## clean TiN(100) surface, reaction [C6H5N]H* + AlHMe2 → [C6H5N]AlHMe* + CH4 (AlHMe2 = hydridodimethylaluminium) at a full inhibitor layer of aniline (bound by aniline → C6H6N* + ½ H2; 4.5 per nm²), A = 1.78 nm², P = 10 Pa
transition-state theory on rev-vdW-DF2//r2SCAN+rVV10 results
remark: not checked against measurements; from a constrained structure, not a true saddle; the top may be a constrained point on the way into the layer; with estimated vibrations
log10 of the rate constant of the reaction from the adsorbed state in s⁻¹ (250 °C): 1.7
log10 of the reverse rate constant in s⁻¹ (250 °C): -2.5
log10 of the reaction probability per collision (250 °C): -13.6

## bare Ru(0001), reaction Si(OH)(OtBu)3 → Si(OH)(OtBu)2* + OtBu* (Si(OH)(OtBu)3 = tris(tert-butoxy)(hydroxy)silane) at a full inhibitor layer of butanethiol (bound by BuSH → C4H9S* + ½ H2; 5.7 per nm²), less one molecule per cell,, 1.57 nm² cell
rev-vdW-DF2//r2SCAN+rVV10 results
remark: not checked against measurements; from a constrained structure, not a true saddle
transition-state energy (relative to the separated reactants): 6.88 eV
activation barrier (from the adsorbed state): 7.54 eV
shift of the transition-state energy by the inhibitor (inhibited less uninhibited surface, each at its best site): 7.79 eV

## amorphous HfO$_{2}$ surface with an OH density of 6.7 nm⁻², reaction Hf(NMe2)4 → HfC8H24N4(H)* (in which the surface's O-H bond parts, with what it took from the surface in brackets; Hf(NMe2)4 = tetrakis(dimethylamido)hafnium) at a full inhibitor layer of imidazole (bound by imidazole + OH* → C3H3N2* + H2O; 3.3 per nm²), 1.19 nm² supercell
HSE06-D3(BJ)//r2SCAN+rVV10 results
remark: not checked against measurements; one patch of a glass that a learned potential made
reaction energy (from the separated reactants to the adsorbed products): -1.97 eV

## bare Cu(111) surface, bis(cyclopentadienyl)dimethylhafnium adsorbed on a full inhibitor layer of 3-hexyne (bound by hexyne → C6H9* + ½ H2; 2.7 per nm²), 1.48 nm² supercell
transition-state theory on r2SCAN+rVV10 results
remark: not checked against measurements; with estimated vibrations
log10 of the rate constant of molecular desorption in s⁻¹ (150 °C): 12.2

## OH-terminated a-WO$_{3}$ (4.1 OH/nm²) as a model for tungsten native oxide, reaction O-H* + MoO2Cl2 → O-MoO2Cl* + HCl at a full inhibitor layer of trimethoxy(propyl)silane (bound by Si(nPr)(OMe)3 + H* → SiC5H13O2* + CH4O; 2.0 per nm²), A = 1.46 nm², P = 10 Pa
transition-state theory on optB88-vdW//r2SCAN+rVV10 results
remark: not checked against measurements; a product has no bond to the surface, and might desorb; a surface atom is drawn up, over an unknown barrier; from a constrained structure, not a true saddle; one patch of a glass that a learned potential made; with estimated vibrations
log10 of the reverse rate constant in s⁻¹ (400 °C): 9.7

## bare W(110) surface, reaction [C4H9S]* + MoO2Cl2 → Cl* + [C4H9S]MoO2Cl* at a full inhibitor layer of butanethiol (bound by BuSH → C4H9S* + ½ H2; 6.1 per nm²), A = 1.48 nm², P = 10 Pa
transition-state theory on optB88-vdW//r2SCAN+rVV10 results
remark: not checked against measurements; from a constrained structure, not a true saddle; the top may be a constrained point on the way into the layer; with estimated vibrations
log10 of the reverse rate constant in s⁻¹ (400 °C): -4.6
log10 of the reaction probability per collision (400 °C): -19.1

## Si(110) at 1 ML H coverage (one H on every top-layer Si), MoCl5 adsorbed, 1.25 nm² supercell
optB88-vdW//r2SCAN+rVV10 results
remark: not checked against measurements
molecular adsorption energy (negative if bound): -0.64 eV

## bare TaN(100), cubic phase, distorted, reaction Mo(cht)(CO)3 → MoC10H8O3* (in which its C bonds to the surface's N; Mo(cht)(CO)3 = tricarbonyl(cycloheptatriene)molybdenum), 1.54 nm² supercell
rev-vdW-DF2//r2SCAN+rVV10 results
remark: r2SCAN+rVV10 missed its lab check on barriers; a structure isn't fully relaxed; its electronic state is in doubt; the ideal slab's distortion is peculiar to this cell
transition-state energy (relative to the separated reactants): -1.63 eV